formula; system; functional; remark; defect level (+1/-1) above EV of silicon [eV]
interstitial H near the SiO2/Si(110) interface; Δz = 0.1 Å into Si from interface 2, 2 Si bonded in the +1 state, 1 Si in the -1 state; HISS; "one site in one model; its depth differs with its charge; the same calculation in HSE06 missed its lab check"; 1.00